Simulation summary

When TiO [P-62m] (-2.4% biaxial strain in the (10-10) plane) is calculated with HSE06, the density of states within about 0.2 eV of the Fermi energy is 0.062 states/eV per atom, the strain energy per atom is 18.93 meV/atom and the mean in-plane stress σ$_∥$ (positive = tensile) is -12.83 GPa.
We ran HSE12s+SOC on Zr2SSeTe2 [P3m1] (+1.6% uniaxial strain along [11-20]) and found that its density of states within about 0.2 eV of the Fermi energy is 0.185 states/eV per atom.
We ran PBEsol on CaZnAl$_6$ [P4/mmm, No. 123] and found that its density of states within about 0.2 eV of the Fermi energy is 0.312 states/eV per atom, its modulus of rigidity (Hill average) is 23.71 GPa, its E$_{VRH}$ is 63.31 GPa, its second-order elastic constant C$_{11}$ is 84.25 GPa, its second-order elastic constant C$_{12}$ is 40.29 GPa and its second-order elastic constant C$_{13}$ is 62.17 GPa.
When VNb3C2P2 [P3m1] is calculated with r2SCAN, the density of states within about 0.2 eV of the Fermi energy is 0.368 states/eV per atom.